First-principles data

amorphous Ge₁₅Se₈Si₂₁Te₅₆ was studied in r2SCAN+rVV10 (remark: a learned potential made the glass), where its dens. equals 4.672 g/cm³, its Young's modulus equals 19.9 GPa, its ⟨CN⟩ equals 2.71, its average bond length equals 2.558 Å and its ΔE_form equals -0.0137 eV atom⁻¹.